Computed values

* tetragonal AgCuAl<sub>2</sub>S<sub>4</sub> (space group I-42m, no. 121), (100)-oriented surface, d<sub>slab</sub> = 8.0 Å: hybrid DFT (HSE06) calculated smallest direct gap 1.944 eV
* tetragonal Zr<sub>2</sub>TaGe<sub>2</sub> (space group P4/mbm, no. 127): PET-OMAD-S (machine-learned potential) lowest optical phonon at the zone centre (negative if imaginary) 90.11 cm⁻¹
* WC-type HfS, (11-20)-oriented surface, d<sub>slab</sub> = 11.7 Å: DFT-LDA work function 3.9 eV
* Sr2CuSi (space group R3m): PBEsol+D3(BJ) density of states within about 0.4 eV of the Fermi level 0.685 states/eV per atom